PtAuB2 (space group F222) / PBEsol / density of states within about 0.4 eV of the Fermi level 0.293 states/eV per atom
NaBaScSi2O7 (space group P21/m), H substituting for O (site 1 of 5), 1 in 14 / SCAN+rVV10 / net spin moment of the cell 1 μB / largest spin moment on one atom 0.211 μB